## HfZrO4 (Pc), Al on Hf's site next to W on Hf's site, an ordered alloy, in its lowest form at each charge
DFT-HSE06 results
remark: not checked against measurements
relaxation volume for q = -1, EF at the VBM: -5.2 Å^3
trace of the relaxation volume tensor for q = -1, EF at the CBM: -6.9 Å^3

## surface reaction TaCl5_ad → TaCl4_ad + Cl_ad on Si-terminated TaSi2(10-12) in the presence of 13.8 coadsorbed H per nm², slab cell with a surface area of 1.53 nm²
harmonic transition-state theory on r2SCAN+rVV10//rev-vdW-DF2 results
remark: the same calculation in rev-vdW-DF2 missed its lab check on clean surfaces' barriers; the surface itself rearranges; any barrier to entering the layer is left out; may be too fast, as any rise to the separated fragments isn't counted
log10 of the unblocked reaction probability per gas-surface encounter at 300 °C (no blocking by the layer): -5.4

## alpha-alumina, V_O–N_O, spin-polarized, total moment 0 μB at charge state +3 and 1 μB at charge state +2, not the lowest-energy structure but a metastable one at charge state +3
DFT-HSE06 results
remark: a lower electronic state was found; one vibration describes it poorly; such values missed their lab check
SHR in charge state +3, from the geometry of charge state +2: 30
effective phonon energy at charge +3, +3/+2 configuration coordinate: 65 meV
SHR in charge state +2, from the geometry of charge state +3: 87
effective phonon energy at charge +2, +3/+2 configuration coordinate: 49 meV

## InGaZnO4 in a low-density amorphous state at 4.75 g/cm³, In atom (neighbours O at 2.07, 2.10, 2.17, 2.17 and 2.41 Å; nearest metal Zn at 3.06 Å; 2.32 Å from the defect) at an O vacancy (charge +2; the missing O was bonded to 2 In and 1 Ga; nearest metals Ga at 2.1 Å, In at 2.3 Å, In at 3.2 Å, In at 3.2 Å and Zn at 4.0 Å)
LAK ΔSCF on r2SCAN geometries results
remark: not checked against measurements; a learned potential made the glass; includes a lasting rearrangement of the glass; without the cell's charged background, about 0.2 eV higher per unit of positive charge
In 3d core-level binding energy shift relative to the In average in the defect-free film: 0.47 eV